DFT results

When a freestanding sheet of Bi4 Ge1 Se4 Sn1 Te4 is calculated with DFT-PBEsol (remark: doubtful), the electron affinity is 4.80 eV.
We ran DFT-r2SCAN on Ir2 La1 (Fd-3m, cubic) (remark: doubtful) and found that its density of states within about 0.2 eV of the Fermi level is 0.467 states/eV per atom.
We ran DFT (LDA) on MnBi (P63/mmc) (at 6 GPa) and found that its net moment is 1.22 μB per atom. When MnBi (NiAs type, P63/mmc) at ambient pressure is measured, the saturation moment per atom is 1.98 μB (annealed above 200 C).
When MnRh3B2C2 (P-6m2) (-2.4% uniaxial strain along [0001]) is calculated with DFT (LDA), the volume is 9.3 Å³ per atom.
When Cr1 F1 Li2 O2 (C2/m, monoclinic) is calculated with PBE+U, the energy of formation is -2.67 eV per atom.
We ran SCAN on cubic germanium selenide (remark: doubtful: it includes the strain energy of another functional's geometry) and found that its energy of formation is -0.17 eV per atom. Experimentally, GeSe (Pnma) has a formation enthalpy of -50.3 kJ/mol (298.15 K).
We ran DFT-PBEsol on Li2 Nb1 O6 Ta1 (R3, rhombohedral) (ε_biax = -1.5% in the (11-20) plane) and found that its mean electron mass is 1.02 electron masses.
We ran DFT-PBEsol on Au3 Mn3 O8 (R32, rhombohedral) and found that its energy of formation is -0.78 eV per atom.
When AlGeSiO6 (P2) is calculated with DFT (LDA), the volume is 15.8 Å³ per atom.
We ran PET-OMat-S (machine-learned potential) on Zn3In2S6 (P3m1) (remark: doubtful: it includes the strain energy of another functional's geometry) and found that its energy of formation is -0.63 eV per atom.
We ran PBE+D3(BJ) on Mo3 Re1 S4 Se4 (P3m1, trigonal) and found that its lattice constant a is 3.229 Å, its lattice constant c is 24.55 Å, its density is 6.877 g/cm³, its mean distance to the nearest neighbour is 2.450 Å, its shortest distance from Se to its first shell of neighbours is 2.517 Å and its longest distance from Se to its first shell of neighbours is 2.525 Å.
We ran DFT-PBEsol on Ge4 Ir3 La2 Mn3 (P2/m, monoclinic) ((001) plane strained biaxially by +1.5%, remaining dimensions unchanged) (remark: doubtful) and found that its energy relative to the unstrained cell is 7.737 meV/atom.
When N2 Se2 V1 W1 (P4/mmm, tetragonal) (ε_biax = -1.5% in the (001) plane) is calculated with DFT-PBE (remark: doubtful: the average over energy may be far from the value at the Fermi level itself, and can even change the other way), the density of states within about 0.2 eV of the Fermi level is 0.650 states/eV per atom and the spin polarisation near the Fermi level is 21.62 %.
We ran DFT (LDA) on Mo1 Se4 Ti1 (P-6m2, hexagonal) (+2% uniaxial deformation along [0001]) and found that its volume is 20.4 Å³ per atom.
When cubic cadmium sulfide (F-43m, cubic) is calculated with WC (remark: doubtful: it includes the strain energy of another functional's geometry), the energy relative to the wurtzite structure is 1.88 meV/atom.
When Mo2S2SeTe (P3m1) (+1% biaxial strain in the (0001) plane) is calculated with r2SCAN+rVV10, the energy relative to the unstrained cell is 2.885 meV/atom and the mean in-plane stress, positive in tension is 2.231 GPa.
We ran DFT-PBEsol on ordered Mg0.2Zn0.8S (R3m, rhombohedral) and found that its hole mass (harmonic mean over directions) is 0.438 m_e.
We ran DFT-PBE on GaAlAs2 (C222) (-1.5% biaxial strain in the (010) plane) and found that its energy relative to the unstrained cell is 3.746 meV/atom and its mean in-plane stress, positive in tension is -1.678 GPa.
We ran MS2 on ordered Sc0.5In0.5N (P4/mmm, tetragonal) and found that its calculated smallest direct gap is 0.870 eV.
When C1 O4 Si1 (P2_1, monoclinic) (ε_biax = +1.2% in the (001) plane) is calculated with DFT-PBEsol, the lattice constant a is 4.532 Å, the lattice constant b is 4.320 Å, the lattice constant c is 6.176 Å, the density is 2.859 g/cm³, the mean distance to the nearest neighbour is 1.457 Å and the shortest distance from O to its first shell of neighbours is 1.372 Å.
We ran DFT-PBE on a freestanding sheet of Ga2 Ge1 Te4 and found that its density of states within about 0.2 eV of the Fermi level is 0.292 states/eV per atom.
We ran r2SCAN+D3(BJ)-ATM on Ga1 O6 Sc3 (R3, rhombohedral) (under an applied pressure of 5 GPa) and found that its hole mass (harmonic mean over directions) is 1.280 m_e.
We ran DFT-PBE on Al2AsSb (Cm) (Cm order with 44% unlike pairs) and found that its density is 3.893 g/cm³, its mean distance to the nearest neighbour is 2.549 Å, its lattice constant a is 21.97 Å, its lattice constant b is 4.230 Å, its lattice constant c is 7.319 Å and its β of the conventional cell is 109.4 °.
When Al1 Sb1 V6 (Pm-3, cubic) ((111) plane strained biaxially by +3%, remaining dimensions unchanged) is calculated with DFT-PBE, the mean distance to the nearest neighbour is 2.474 Å, the shortest distance from Al to its first shell of neighbours is 2.744 Å and the longest distance from Al to its first shell of neighbours is 2.769 Å.